Calculated properties

r²SCAN run on C substituting for Si at the coincidence interface of C54 TiSi2(001) with bcc Ta(110), substituting on the most compressed Si site, one solute atom per 1.18 nm², matched at 6:15 surface cells, rotated by 10.7°, Ta strained by 1.6% and 0.2%, with a the shortest axis and c the longest (remark: not checked against measurements; an idealized interface, with no sites tried inside the Ta; it has split into two defects; the solute relaxes over 1 Å off that site) finished: segregation energy from its most stable form, off the lattice sites beside an empty Si site, in bulk TiSi2 (negative if bound) = -3.37 eV
PBEsol on r²SCAN geometries run on IrO2 in P42/mnm, Rh on O's site, rich limits set by the pure elements or spontaneous vacancies, ignoring other compounds (remark: not checked against measurements) finished: solution energy of Rh under Ir-rich conditions, relative to bulk Rh = 5.19 eV, solution energy of Rh under O-rich conditions, relative to bulk Rh = 6.52 eV
r²SCAN+rVV10 run on amorphous TeO2, reaction Te-O + H2O → Te-OH + H-O of one molecule with one Te-O bond, at one 1.88 Å bond picked for a low product, with the attacked Te bonded to 3 O, and the leaving O to 2 Te at an angle of 129° to the bond (remark: a learned potential made the glass; the molecule splits at another bond first; the attacked bond doesn't fully break) finished: computed zone-center band gap of the reacted supercell = 2.84 eV
RPBE//rev-vdW-DF2 run on reaction MoH2Cp2* → MoH2(Cp)* + (Cp)* on Si-terminated Mo5Si3(110) (remark: the saddle has no imaginary mode on a rigid slab; DFT didn't follow the whole path; the reactant is unbound in this method, so this means little) finished: energy barrier for the surface reaction from the adsorbed initial state = 0.28 eV
optB88-vdW//rev-vdW-DF2 run on reaction Al(N(CH3)2)3* → Al(N(CH3)2)2* + N(CH3)2* on Al-terminated RuAl(100) precovered with 16.1 O per nm², surface cell area 1.61 nm² (remark: the same calculation in rev-vdW-DF2 missed its lab check on clean surfaces' barriers; the surface itself rearranges; counts from the reactant's rearranged layer; the top may be too high, as its layer is in a higher form than the reactant's; may include a further rebuilding of the surface; only an estimate, as no saddle converged) finished: TS energy shift, covered minus clean surface, gas-referenced = 0.39 eV
HSE run on monoclinic Ga2O3, N_O-Mg_Ga complex, charge +3, spin 1/2, on the O site with 3 Ga at a mean 1.91 Å and the Ga site with 6 O at a mean 2.00 Å, about C1 symmetry, nucleus: O with 1 N at 1.34 Å, 1 Ga at 1.98 Å and 1 Mg at 2.17 Å, 1.34 Å from the atom with the most spin finished: isotropic ¹⁷O hyperfine constant A_iso = -22.1 MHz, ¹⁷O anisotropic HFCC A_aniso (A∥ = A_iso + 2A_aniso) = -27.6 MHz, nuclear quadrupole coupling constant of ¹⁷O = -12.6 MHz, η = 0.79, net spin within the atom's Voronoi cell = 0.146 electrons, atomic s spin population ρ_s (PAW sphere) = 0.003 electrons
GGA-PBEsol run on Zn diffusing along the Σ7 (321) grain boundary with symmetric tilt about [-111] in face-centred cubic Rh (remark: the same calculation in r2SCAN missed its lab check) finished: migration energy of the Zn–vacancy pair on Rh sites along [-111] = 1.05 eV, migration energy of the Zn–vacancy pair on Rh sites along [1-45] = 1.05 eV, barrier to zinc migration by an interstitial or interstitialcy mechanism along [-111] = 1.69 eV
HSE06 on r²SCAN geometries run on amorphous In-Ga-Zn oxide (In:Ga:Zn = 1:3:6), Ga atom (neighbours O at 1.83, 1.87, 1.88 and 1.93 Å; nearest metal Ga at 2.93 Å; 4.08 Å from the defect) at an O vacancy holding one H (charge 0; as H on metal; the missing O was bonded to 1 Ga and 3 Zn; nearest metals Zn at 1.8 Å, Zn at 2.0 Å, Ga at 2.2 Å, Zn at 2.5 Å and Zn at 3.2 Å) (remark: a learned potential made the glass; this form is never the stable one in HSE06) finished: s contribution to the local spin moment in the PAW sphere = 0.008 electrons, n_p↑ − n_p↓ within the atomic PAW sphere = 0.009 electrons, local d spin magnetization in the PAW sphere = 0.006 electrons
ωB97M-V//ωB97X-D3(BJ) run on gas-phase dissociation MnCp(CO)(CNMe)⁺ → Mn(CO)(CNMe) + Cp⁺, CNMe: methyl isocyanide (remark: not checked against measurements; far from the other functionals; a ground state's spin is unsure) finished: dissociation energy at 0 K = 6.49 eV
harmonic transition-state theory on rev-vdW-DF2 run on CH3OH(ads) → CH3O(ads) + H(ads) on Ru(0001) at a CH2CHCH2 precoverage of 2.9 nm⁻², surface cell area 1.02 nm² (remark: this method missed its lab check on clean surfaces' barriers) finished: log₁₀ of the forward rate constant k_f (s⁻¹) at 200 °C = 7.5, log₁₀ of the forward rate constant k_f (s⁻¹) at 300 °C = 8.1, log₁₀ of the forward rate constant k_f (s⁻¹) at 400 °C = 8.5, log10 of the reverse rate constant in s⁻¹ at 300 °C, per site at unit coverages = 2.5
r²SCAN run on amorphous multicomponent oxide with In, Ga and Zn cations in a mole ratio of 5:1:6, 10 O atoms (those within 4 Å of the defect) at an O vacancy holding one H (charge +1; as H on metal; the missing O was bonded to 2 In and 1 Ga; nearest metals Ga at 1.8 Å, In at 2.5 Å, In at 2.5 Å, Zn at 3.2 Å and In at 3.6 Å) (remark: not checked against measurements; a learned potential made the glass; without the cell's charged background, about 0.2 eV higher per unit of positive charge) finished: average initial-state O 1s core-level binding energy shift relative to the same atoms in the defect-free structure = 0.09 eV
ωB97X-D3(BJ) run on gaseous Co(CO)2(NO)(NH3)⁻, doublet, in loosely held pieces, anion of: amminedicarbonyl(nitrosyl)cobalt finished: net Hirshfeld charge on the Co atom = -0.13 e, Co Hirshfeld spin population = -0.76